Calculated properties

We ran DFT (PBEsol) on a nickel dopant on an iron site in Fe2TeSO8F2 (space group C2) (1 out of 4) and found that its lattice constant a is 7.524 Å, its lattice constant b is 7.262 Å, its lattice constant c is 7.510 Å, its mean distance from the doped site to its 6 nearest neighbours is 1.925 Å and its change in volume per atom is -1.399 %.
When InGaPAs (space group R3m) is calculated with DFT (PBE), the lattice constant a is 4.141 Å, the lattice constant c is 20.28 Å, the density is 4.804 g/cm³, the mean distance to the nearest neighbour is 2.460 Å and the shortest distance between two atoms is 2.382 Å.
When D019 Ni3Sn is calculated with DFT (PBEsol), the lattice constant a is 5.232 Å, the lattice constant c is 4.195 Å, the density is 9.846 g/cm³, the mean distance to the nearest neighbour is 2.532 Å and the shortest distance between two atoms is 2.504 Å. Experimentally, it has a = 5.297 Å (LT, Mg3Cd type, XRD).
We ran DFT (r2SCAN) on SnSb2S2Te2 (space group R-3m) and found that its lattice constant a is 4.161 Å, its lattice constant c is 38.05 Å, its density is 5.952 g/cm³, its mean distance to the nearest neighbour is 2.911 Å and its shortest distance between two atoms is 2.839 Å.
We ran PBE+D3(BJ) on Bi2Sb2Se3Te3 (space group Cm) and found that its lattice constant a is 7.287 Å, its lattice constant b is 4.206 Å, its lattice constant c is 19.57 Å, its density is 7.147 g/cm³, its mean distance to the nearest neighbour is 2.978 Å and its mean distance from Sb to its 6 nearest neighbours is 2.999 Å.
We ran DFT (PBE) on P substituting for Se in Sr2SeS (space group P4/mmm) (1 in 8) and found that its lattice constant a is 4.372 Å, its lattice constant c is 6.185 Å, its mean distance from the doped site to its 6 nearest neighbours is 3.073 Å and its change in volume per atom is -0.202 %.
We ran DFT (r2SCAN) on rock-salt strontium sulfide and found that its lattice constant a is 6.047 Å, its density is 3.596 g/cm³, its mean distance to the nearest neighbour is 3.023 Å and its shortest distance between two atoms is 3.023 Å. In experiments on it, a = 6 Å (rock-salt) and the density is 3.643 g/cm³.
We ran DFT (PBEsol) on a sheet of SnZrTeSSe2 and found that its lattice constant a is 3.695 Å, its lattice constant b is 6.732 Å, its mean distance to the nearest neighbour is 2.648 Å, its height between the outermost atoms is 3.542 Å and its mean distance from Zr to its 6 nearest neighbours is 2.733 Å.